Relaxed structures from a DFT study of the aqueous equilibrium [VO(H2O)5]²⁺ + C6H5O7³⁻ ⇌ [VO(C6H5O7)(H2O)2]⁻ + 3 H2O; ligand, in any protonation state: citrate

They can include metastable forms and fragments. Learned potentials proposed many of the starting structures.

A dissolved species (6 C, 9 H, 10 O and 1 V atoms, charge -1, doublet), relaxed in B3LYP-D4 in a continuum of water:
26
pbc="F F F"
V 1.693 0.02 -0.381
O 0.187 -0.634 0.605
C -1.047 -0.293 -0.013
C -1.476 1.119 0.424
C -0.459 2.243 0.212
O 0.753 1.944 -0.082
O -0.851 3.416 0.363
C -2.123 -1.313 0.4
C -1.743 -2.766 0.188
O -0.465 -3.07 0.378
O -2.553 -3.634 -0.099
C -0.824 -0.302 -1.549
O 0.419 -0.171 -1.893
O -1.756 -0.393 -2.348
H -2.416 1.404 -0.071
H -1.685 1.087 1.507
H -3.069 -1.114 -0.118
H -2.304 -1.197 1.482
O 2.699 -1.217 -0.581
O 2.665 0.691 1.387
O 2.883 1.363 -1.529
H 0.036 -2.204 0.556
H 2.17 1.407 1.82
H 2.805 0.011 2.067
H 3.841 1.321 -1.375
H 2.619 2.282 -1.352

A dissolved species (6 C, 9 H, 10 O and 1 V atoms, charge -1, doublet), relaxed in B3LYP-D4 in a continuum of water:
26
pbc="F F F"
V 1.647 1.491 0.146
O 0.054 0.534 -0.335
C -0.22 -0.695 0.31
C -1.644 -0.685 0.884
C -1.882 0.438 1.86
O -1.054 0.86 2.646
O -3.128 0.917 1.805
C -0.066 -1.852 -0.712
C -0.804 -1.644 -2.023
O -0.876 -0.398 -2.467
O -1.27 -2.569 -2.673
C 0.844 -0.917 1.409
O 1.812 -0.059 1.382
O 0.779 -1.868 2.188
H -2.38 -0.627 0.071
H -1.831 -1.626 1.427
H 1 -1.94 -0.983
H -0.381 -2.808 -0.277
O 3.424 1.23 -0.416
O 1.436 2.75 1.133
O 1.444 2.436 -1.722
H 3.95 0.663 0.168
H 2.211 2.347 -2.313
H -3.246 1.603 2.49
H 0.661 2.211 -2.251
H -0.482 0.208 -1.745

A dissolved species (6 C, 11 H, 11 O and 1 V atoms, charge -1, doublet), relaxed in B3LYP-D4 in a continuum of water:
29
pbc="F F F"
V 0.06 -1.802 -0.916
O -0.851 -0.454 0.004
C -0.147 0.33 0.935
C 0.242 1.711 0.309
C -0.832 2.189 -0.673
O -0.675 1.875 -1.897
O -1.804 2.847 -0.23
C -1.054 0.472 2.182
C -0.686 1.482 3.255
O 0.563 1.514 3.688
O -1.522 2.228 3.749
C 1.176 -0.404 1.235
O 1.5 -1.299 0.374
O 1.884 -0.114 2.217
H 1.192 1.609 -0.23
H 0.386 2.459 1.1
H -1.124 -0.512 2.676
H -2.058 0.734 1.827
O -0.401 -3.233 -0.35
O 0.916 -0.173 -2.25
O -1.435 -1.646 -2.399
O 1.452 -2.757 -2.25
H 1.157 0.874 3.165
H 0.34 0.655 -2.148
H 1.806 0.1 -1.981
H -1.742 -0.734 -2.544
H -1.2 -1.988 -3.278
H 1.606 -2.285 -3.085
H 1.251 -3.677 -2.486

A dissolved species (6 C, 9 H, 10 O and 1 V atoms, charge -1, doublet), relaxed in B3LYP-D4 in a continuum of water:
26
pbc="F F F"
V -1.47 0.5 -0.678
O -0.401 -0.809 0.223
C 0.989 -0.534 0.115
C 1.415 0.451 1.218
C 0.631 1.762 1.306
O -0.465 1.882 0.653
O 1.085 2.661 2.041
C 1.782 -1.846 0.256
C 1.334 -2.964 -0.667
O 0.035 -3.021 -0.93
O 2.1 -3.8 -1.123
C 1.233 0.123 -1.27
O 0.17 0.653 -1.787
O 2.347 0.156 -1.794
H 2.485 0.69 1.126
H 1.287 -0.057 2.189
H 1.639 -2.219 1.284
H 2.854 -1.674 0.111
O -2.497 -0.292 -1.625
O -2.819 0.548 0.968
O -2.114 2.419 -1.333
H -0.405 -2.214 -0.496
H -3.748 0.729 0.75
H -2.56 1.221 1.621
H -1.837 3.103 -0.699
H -3.07 2.534 -1.46

A dissolved species (6 C, 9 H, 10 O and 1 V atoms, charge -1, doublet), relaxed in B3LYP-D4 in a continuum of water:
26
pbc="F F F"
V 0.928 -1.263 0.467
O -0.392 -0.557 -0.634
C -0.655 0.825 -0.402
C 0.422 1.657 -1.118
C 1.864 1.313 -0.766
O 2.107 0.213 -0.123
O 2.773 2.072 -1.121
C -2.046 1.169 -0.95
C -3.178 0.327 -0.397
O -2.908 -0.955 -0.162
O -4.301 0.761 -0.202
C -0.545 1.086 1.126
O 0.199 0.237 1.738
O -1.106 2.053 1.653
H 0.268 2.73 -0.931
H 0.316 1.499 -2.204
H -2.279 2.226 -0.778
H -2.035 1.001 -2.041
O 2.709 -1.641 1.615
O 0.055 -2.365 1.589
O 1.443 -2.469 -0.812
H -1.94 -1.123 -0.35
H 3.514 -1.251 1.234
H 2.916 -2.573 1.794
H -0.369 -1.991 2.379
H 2.243 -2.98 -0.606

A dissolved species (6 C, 9 H, 10 O and 1 V atoms, charge -1, doublet), relaxed in B3LYP-D4 in a continuum of water:
26
pbc="F F F"
V -0.659 2.109 -0.762
O -0.86 -0.117 -0.762
C 0.005 -0.703 0.227
C 1.404 -0.773 -0.397
C 1.982 0.517 -0.973
O 1.197 1.515 -1.198
O 3.189 0.55 -1.246
C -0.541 -2.105 0.562
C 0.348 -3.059 1.347
O 0.899 -2.62 2.462
O 0.514 -4.216 0.987
C 0.003 0.266 1.437
O -0.333 1.461 1.174
O 0.34 -0.137 2.568
H 2.121 -1.161 0.34
H 1.37 -1.5 -1.226
H -1.48 -1.995 1.132
H -0.779 -2.598 -0.389
O -1.014 2.089 -2.567
O -2.462 2.082 -0.412
O -0.202 3.781 -0.37
H -1.793 -0.287 -0.54
H 0.694 -1.63 2.604
H -0.215 1.917 -3.092
H -3.018 2.307 -1.176
H -0.707 4.307 0.272

A dissolved species (6 C, 11 H, 11 O and 1 V atoms, charge -1, doublet), relaxed in B3LYP-D4 in a continuum of water:
29
pbc="F F F"
V -0.175 1.295 -0.669
O -0.634 -0.397 -0.184
C 0.214 -1.495 0.113
C 1.426 -1.541 -0.828
C 2.301 -0.303 -0.789
O 1.708 0.856 -0.755
O 3.531 -0.392 -0.828
C 0.68 -1.399 1.587
C -0.408 -0.868 2.523
O -1.434 -1.602 2.709
O -0.257 0.259 3.051
C -0.671 -2.753 -0.166
O -0.6 -3.355 -1.229
O -1.524 -3.115 0.759
H 1.062 -1.639 -1.863
H 2.043 -2.421 -0.606
H 1.012 -2.391 1.932
H 1.538 -0.719 1.643
O -0.117 2.083 0.963
O 0.402 3.403 -1.165
O -0.497 1.237 -2.454
O -2.294 1.836 -0.559
H -1.505 -2.51 1.632
H -0.109 1.457 1.728
H -0.095 3.858 -1.864
H 0.322 3.965 -0.377
H -0.758 1.969 -3.032
H -2.478 2.511 0.115
H -2.682 2.168 -1.386

A dissolved species (6 C, 9 H, 10 O and 1 V atoms, charge -1, doublet), relaxed in B3LYP-D4 in a continuum of water:
26
pbc="F F F"
V 1.183 -1.101 -0.348
O 0.33 0.488 -0.194
C -0.797 0.452 0.663
C -0.273 0.595 2.105
C 0.874 -0.345 2.49
O 1.502 -1.01 1.558
O 1.207 -0.437 3.673
C -1.773 1.54 0.243
C -2.246 1.437 -1.219
O -2.999 2.359 -1.624
O -1.88 0.451 -1.93
C -1.426 -0.959 0.524
O -0.575 -1.83 0.064
O -2.571 -1.221 0.872
H -1.082 0.456 2.836
H 0.108 1.621 2.234
H -1.298 2.523 0.385
H -2.661 1.522 0.893
O 0.413 -0.944 -2.351
O 2.049 -2.545 -0.887
O 2.909 0.062 -0.732
H 0.996 -0.479 -2.973
H -0.403 -0.375 -2.25
H 2.213 -3.054 -1.697
H 2.745 1.013 -0.85
H 3.455 -0.218 -1.486

A dissolved species with 12 outer waters (6 C, 33 H, 22 O and 1 V atoms, charge -1, doublet), relaxed in B3LYP-D4 in a continuum of water:
62
pbc="F F F"
V -0.415 0.598 -0.923
O 0.657 -0.894 -0.293
C 2.055 -0.688 -0.461
C 2.628 0.039 0.768
C 1.871 1.28 1.23
O 0.806 1.638 0.617
O 2.317 1.888 2.226
C 2.753 -2.049 -0.63
C 2.143 -2.951 -1.683
O 0.832 -2.886 -1.832
O 2.808 -3.742 -2.344
C 2.265 0.207 -1.708
O 1.22 0.889 -2.046
O 3.354 0.27 -2.283
H 3.677 0.321 0.593
H 2.63 -0.66 1.618
H 2.667 -2.596 0.324
H 3.82 -1.92 -0.844
O -1.412 -0.032 -2.012
O -1.73 0.349 0.639
O -1.036 2.573 -1.194
H 0.49 -2.14 -1.229
H -2.668 0.371 0.35
H -1.649 0.87 1.49
H -0.982 3.134 -0.382
H -1.979 2.659 -1.516
O 1.746 -3.85 2.645
H 1.126 -3.092 2.51
H 1.433 -4.532 2.032
O -0.696 3.754 1.268
H 0.008 3.055 1.215
H -0.225 4.597 1.342
O 1.495 -5.471 -4.107
H 1.917 -4.845 -3.477
H 0.545 -5.325 -3.993
O -3.787 0.325 3.859
H -4.623 0.469 3.392
H -3.42 -0.513 3.478
O -3.581 2.742 -1.989
H -4.041 3.471 -1.546
H -3.936 1.921 -1.579
O -4.017 0.257 -0.872
H -4.793 -0.322 -0.831
H -3.394 -0.164 -1.496
O -1.622 1.648 2.93
H -2.496 1.4 3.318
H -1.623 2.592 2.686
O 0.035 -1.723 2.28
H 0.222 -1.4 1.365
H 0.294 -0.981 2.88
O -2.657 -1.977 2.832
H -3.098 -2.207 2
H -1.701 -1.876 2.591
O 0.569 0.385 4.011
H 1.314 0.887 3.63
H -0.222 0.895 3.718
O 3.617 2.018 -4.474
H 2.684 2.299 -4.573
H 3.574 1.405 -3.707
O 0.804 2.431 -4.314
H 0.922 1.901 -3.493
H 0.504 3.298 -4.005

A dissolved species with 12 outer waters (6 C, 33 H, 22 O and 1 V atoms, charge -1, doublet), relaxed in B3LYP-D4 in a continuum of water:
62
pbc="F F F"
V -0.19 0.861 -0.788
O 0.976 -0.46 -0.022
C 2.35 -0.152 -0.211
C 2.835 0.762 0.925
C 1.993 2.01 1.151
O 0.963 2.215 0.442
O 2.351 2.806 2.059
C 3.169 -1.456 -0.217
C 2.723 -2.486 -1.234
O 1.416 -2.535 -1.487
O 3.483 -3.266 -1.781
C 2.479 0.588 -1.573
O 1.36 1.062 -2.018
O 3.562 0.712 -2.144
H 3.877 1.072 0.756
H 2.825 0.186 1.865
H 3.062 -1.928 0.774
H 4.234 -1.248 -0.373
O -1.224 0.003 -1.704
O -1.364 0.955 0.92
O -0.949 2.741 -1.354
H 0.956 -1.805 -0.97
H -2.133 0.327 1.031
H -1.684 1.877 1.1
H -1.248 3.248 -0.559
H -1.756 2.615 -1.917
O -0.115 -3.347 -3.777
H 0.497 -3.169 -3.037
H -0.406 -2.447 -4.062
O 0.243 4.417 2.733
H 1.026 3.852 2.498
H 0.057 4.214 3.662
O -2.336 -4.299 -2.511
H -2.159 -5.206 -2.217
H -1.521 -4.024 -3.007
O -1.697 -1.742 3.517
H -1.087 -2.112 2.83
H -2.432 -1.399 2.973
O -0.094 0.594 3.487
H -0.354 0.818 2.573
H -0.629 -0.211 3.661
O -3.044 1.895 -2.858
H -2.719 1.016 -2.583
H -3.904 1.99 -2.421
O -0.124 -2.576 1.432
H 0.38 -1.791 1.125
H -0.821 -2.658 0.742
O -0.906 -0.761 -4.367
H -1.783 -0.708 -4.776
H -1.04 -0.447 -3.446
O -2.096 -2.412 -0.542
H -1.766 -1.644 -1.055
H -2.245 -3.13 -1.205
O -3.302 -0.834 1.3
H -3.057 -1.512 0.622
H -4.212 -0.57 1.1
O -1.767 3.603 1.11
H -2.579 4.087 1.322
H -1.063 3.94 1.73
O 4.575 2.309 3.576
H 4.643 3.072 4.169
H 3.772 2.489 3.027
